{"formula": "amorphous 1:3:2 indium-gallium-zinc oxide", "case": "O atom (bonded to 1 In, 2 Ga and 1 Zn; 3.11 Å from the defect) at interstitial H (charge -1; as a hydroxyl; nearest metals Ga at 2.3 Å, Zn at 2.6 Å, Ga at 2.7 Å, Zn at 2.9 Å and Zn at 3.3 Å)", "xc": "DFT (r2SCAN)", "remark": "not checked against measurements; a learned potential made the glass; metals trap two of the electrons, and in HSE06 such forms are almost never as stable as charge +1; without the cell's charged background, about 0.2 eV higher per unit of positive charge; with the core hole its sign may differ", "initial-state O 1s core-level binding energy shift relative to the O average in the defect-free film [eV]": 0.26, "initial-state ΔBE(O 1s) vs. the same atom without the defect [eV]": 0.17}
{"formula": "amorphous 1:1:2 indium-gallium-zinc oxide", "case": "O atom (bonded to 1 Ga and 2 Zn; 3.20 Å from the defect) at an O vacancy (charge +2; the missing O was bonded to 2 Ga and 1 Zn; nearest metals Zn at 1.9 Å, Ga at 2.2 Å, Zn at 2.5 Å, Zn at 2.6 Å and Ga at 2.9 Å)", "xc": "DFT (r2SCAN)", "remark": "not checked against measurements; a learned potential made the glass; includes a lasting rearrangement of the glass; without the cell's charged background, about 0.2 eV higher per unit of positive charge; with the core hole its sign may differ", "initial-state O 1s core-level binding energy shift relative to the O average in the defect-free film [eV]": -0.74, "initial-state ΔBE(O 1s) vs. the same atom without the defect [eV]": -0.17}
{"formula": "In-Zn-O in the amorphous phase (In:Zn at. ratio 2:1)", "case": "O atom (bonded to 3 In and 1 Zn; 3.87 Å from the defect) at interstitial H (charge -1; as H on metal; nearest metals Zn at 1.7 Å, In at 2.0 Å, Zn at 2.7 Å, In at 2.8 Å and In at 3.2 Å)", "xc": "DFT (r2SCAN)", "remark": "not checked against measurements; a learned potential made the glass; usually not the lowest form at this charge; without the cell's charged background, about 0.2 eV higher per unit of positive charge; with the core hole its sign may differ", "initial-state O 1s core-level binding energy shift relative to the O average in the defect-free film [eV]": -0.22, "initial-state ΔBE(O 1s) vs. the same atom without the defect [eV]": 0.16}
{"formula": "In-Zn-O in the amorphous phase (In:Zn at. ratio 1:3)", "case": "O atom (bonded to 2 In and 2 Zn; to 3 In and 2 Zn without the defect; 2.84 Å from the defect) at an O vacancy holding one H (charge -1; as H on metal; the missing O was bonded to 1 In and 3 Zn; nearest metals Zn at 2.0 Å, Zn at 2.1 Å, Zn at 2.4 Å, In at 2.5 Å and Zn at 3.1 Å)", "xc": "DFT (r2SCAN)", "remark": "not checked against measurements; a learned potential made the glass; it may ionize in a larger cell; metals trap two of the electrons, and in HSE06 such forms are almost never as stable as charge +1; includes a lasting rearrangement of the glass; without the cell's charged background, about 0.2 eV higher per unit of positive charge; with the core hole its sign may differ", "initial-state O 1s core-level binding energy shift relative to the O average in the defect-free film [eV]": 0.47, "initial-state ΔBE(O 1s) vs. the same atom without the defect [eV]": 0.32}
{"formula": "amorphous In-Ga-Zn oxide (In:Ga:Zn = 2:1:1)", "case": "O atom (bonded to 3 In and 1 Zn; 3.67 Å from the defect) at interstitial H (charge +1; as a hydroxyl; nearest metals Zn at 2.5 Å, Ga at 2.5 Å, In at 2.6 Å, Ga at 2.7 Å and In at 2.8 Å)", "xc": "DFT (r2SCAN)", "remark": "not checked against measurements; a learned potential made the glass; without the cell's charged background, about 0.2 eV higher per unit of positive charge; with the core hole its sign may differ", "initial-state O 1s core-level binding energy shift relative to the O average in the defect-free film [eV]": 0.18, "initial-state ΔBE(O 1s) vs. the same atom without the defect [eV]": 0.04}
{"formula": "amorphous 3:1:2 indium-gallium-zinc oxide", "case": "O atom (neighbours Ga at 1.84 Å (which has 4 O), Zn at 1.95 Å (4 O), Ga at 1.96 Å (5 O); 2.96 Å from the defect) at an O vacancy (charge 0; the missing O was bonded to 1 In, 1 Ga and 2 Zn; nearest metals In at 1.4 Å, Zn at 1.8 Å, Zn at 2.6 Å, Ga at 3.0 Å and Ga at 3.6 Å)", "xc": "DFT (r2SCAN)", "remark": "not checked against measurements; a learned potential made the glass; with the core hole its sign may differ", "initial-state O 1s core-level binding energy shift relative to the O average in the defect-free film [eV]": 0.12, "initial-state ΔBE(O 1s) vs. the same atom without the defect [eV]": -0.48}
{"formula": "amorphous InGaZnO4 (cooled at 270 K/ps)", "case": "O atom (bonded to 4 In; 3.70 Å from the defect) at an O vacancy (charge +2; the missing O was bonded to 3 In and 1 Ga; nearest metals In at 2.0 Å, In at 2.2 Å, Ga at 2.8 Å, In at 2.8 Å and In at 3.5 Å)", "xc": "DFT (r2SCAN)", "remark": "not checked against measurements; a learned potential made the glass; the structure isn't a minimum in HSE06; includes a lasting rearrangement of the glass; without the cell's charged background, about 0.2 eV higher per unit of positive charge; with the core hole its sign may differ", "initial-state O 1s core-level binding energy shift relative to the O average in the defect-free film [eV]": -0.33, "initial-state ΔBE(O 1s) vs. the same atom without the defect [eV]": -0.35}
{"formula": "amorphous 3:1:1 indium-gallium-zinc oxide", "case": "O atom (bonded to 2 In and 1 Ga; to 3 In and 1 Ga without the defect; 2.99 Å from the defect) at interstitial H (charge -1; as a hydroxyl; nearest metals Ga at 2.3 Å, In at 2.5 Å, In at 2.5 Å, In at 2.8 Å and Ga at 2.9 Å)", "xc": "DFT (r2SCAN)", "remark": "not checked against measurements; a learned potential made the glass; it may ionize in a larger cell; metals trap two of the electrons, and in HSE06 such forms are almost never as stable as charge +1; includes a lasting rearrangement of the glass; without the cell's charged background, about 0.2 eV higher per unit of positive charge; with the core hole its sign may differ", "initial-state O 1s core-level binding energy shift relative to the O average in the defect-free film [eV]": -0.08, "initial-state ΔBE(O 1s) vs. the same atom without the defect [eV]": -0.11}
{"formula": "amorphous 1:2:1 indium-gallium-zinc oxide", "case": "O atom (neighbours Ga at 1.87 Å (which has 5 O), Zn at 1.92 Å (4 O), In at 2.04 Å (5 O); 2.71 Å from the defect) at an O vacancy (charge 0; the missing O was bonded to 1 In and 2 Ga; nearest metals In at 1.6 Å, Ga at 1.7 Å, Ga at 2.1 Å, Ga at 3.5 Å and Ga at 3.7 Å)", "xc": "DFT (r2SCAN)", "remark": "not checked against measurements; a learned potential made the glass; with the core hole its sign may differ", "initial-state O 1s core-level binding energy shift relative to the O average in the defect-free film [eV]": -0.66, "initial-state ΔBE(O 1s) vs. the same atom without the defect [eV]": -1.07}
{"formula": "amorphous 4:1:1 indium-gallium-zinc oxide", "case": "O atom (bonded to 4 In; 2.97 Å from the defect) at an O vacancy (charge 0; the missing O was bonded to 3 In and 1 Zn; nearest metals Zn at 1.9 Å, In at 2.0 Å, In at 2.1 Å, In at 2.3 Å and In at 3.7 Å)", "xc": "DFT (r2SCAN)", "remark": "not checked against measurements; a learned potential made the glass; it may ionize in a larger cell; with the core hole its sign may differ", "initial-state O 1s core-level binding energy shift relative to the O average in the defect-free film [eV]": -0.22, "initial-state ΔBE(O 1s) vs. the same atom without the defect [eV]": 0.11}
{"formula": "In-Zn-O in the amorphous phase (In:Zn at. ratio 5:1)", "case": "O atom (bonded to 3 In; to 3 In and 1 Zn without the defect; 3.63 Å from the defect) at an O vacancy holding one H (charge +1; as H on metal; the missing O was bonded to 4 In; nearest metals In at 2.0 Å, In at 2.2 Å, In at 2.8 Å, In at 3.0 Å and In at 3.6 Å)", "xc": "DFT (r2SCAN)", "remark": "not checked against measurements; a learned potential made the glass; without the cell's charged background, about 0.2 eV higher per unit of positive charge; with the core hole its sign may differ", "initial-state O 1s core-level binding energy shift relative to the O average in the defect-free film [eV]": 0.35, "initial-state ΔBE(O 1s) vs. the same atom without the defect [eV]": -0.20}
{"formula": "In-Ga-O in the amorphous phase (In:Ga at. ratio 1:1)", "case": "O atom (bonded to 3 In and 1 Ga; 2.72 Å from the defect) at an O vacancy (charge +2; the missing O was bonded to 3 In and 1 Ga; nearest metals Ga at 2.0 Å, In at 2.3 Å, In at 2.5 Å, In at 2.7 Å and In at 3.3 Å)", "xc": "DFT (r2SCAN)", "remark": "not checked against measurements; a learned potential made the glass; without the cell's charged background, about 0.2 eV higher per unit of positive charge; with the core hole its sign may differ", "initial-state O 1s core-level binding energy shift relative to the O average in the defect-free film [eV]": 0.15, "initial-state ΔBE(O 1s) vs. the same atom without the defect [eV]": 0.11}
{"formula": "Ga-Zn-O in the amorphous phase (Ga:Zn at. ratio 1:5)", "case": "O atom (bonded to 3 Zn; 3.15 Å from the defect) at interstitial H (charge -1; as a hydroxyl; nearest metals Ga at 2.4 Å, Zn at 2.5 Å, Zn at 2.5 Å, Zn at 2.6 Å and Zn at 3.0 Å)", "xc": "DFT (r2SCAN)", "remark": "not checked against measurements; a learned potential made the glass; it may ionize in a larger cell; metals trap two of the electrons, and in HSE06 such forms are almost never as stable as charge +1; includes a lasting rearrangement of the glass; without the cell's charged background, about 0.2 eV higher per unit of positive charge; with the core hole its sign may differ", "initial-state O 1s core-level binding energy shift relative to the O average in the defect-free film [eV]": -1.06, "initial-state ΔBE(O 1s) vs. the same atom without the defect [eV]": 0.00}
{"formula": "amorphous 5:1:3 indium-gallium-zinc oxide", "case": "O atom (bonded to 2 In and 2 Zn; 2.71 Å from the defect) at an O vacancy (charge +2; the missing O was bonded to 3 In and 1 Zn; nearest metals In at 2.3 Å, In at 2.7 Å, Zn at 2.7 Å, In at 2.8 Å and In at 3.4 Å)", "xc": "DFT (r2SCAN)", "remark": "not checked against measurements; a learned potential made the glass; includes a lasting rearrangement of the glass; without the cell's charged background, about 0.2 eV higher per unit of positive charge; with the core hole its sign may differ", "initial-state O 1s core-level binding energy shift relative to the O average in the defect-free film [eV]": 0.52, "initial-state ΔBE(O 1s) vs. the same atom without the defect [eV]": 0.30}
{"formula": "amorphous 1:1:4 indium-gallium-zinc oxide", "case": "O atom (bonded to 2 In and 1 Zn; 2.62 Å from the defect) at an O vacancy holding two H (charge +2; as one H on metal and a hydroxyl; the missing O was bonded to 2 Ga and 1 Zn; nearest metals Ga at 1.8 Å, Zn at 1.9 Å, Ga at 2.0 Å, Ga at 3.2 Å and Ga at 3.4 Å)", "xc": "DFT (r2SCAN)", "remark": "not checked against measurements; a learned potential made the glass; without the cell's charged background, about 0.2 eV higher per unit of positive charge; with the core hole its sign may differ", "initial-state O 1s core-level binding energy shift relative to the O average in the defect-free film [eV]": -0.61, "initial-state ΔBE(O 1s) vs. the same atom without the defect [eV]": -0.18}
{"formula": "amorphous 2:1:2 indium-gallium-zinc oxide", "case": "O atom (bonded to 1 In and 2 Zn; to 1 In, 1 Ga and 2 Zn without the defect; 3.40 Å from the defect) at interstitial H (charge +1; as a hydroxyl; nearest metals Ga at 2.4 Å, In at 2.4 Å, In at 2.7 Å, Zn at 2.8 Å and Zn at 3.0 Å)", "xc": "DFT (r2SCAN)", "remark": "not checked against measurements; a learned potential made the glass; without the cell's charged background, about 0.2 eV higher per unit of positive charge; with the core hole its sign may differ", "initial-state O 1s core-level binding energy shift relative to the O average in the defect-free film [eV]": -0.46, "initial-state ΔBE(O 1s) vs. the same atom without the defect [eV]": -0.52}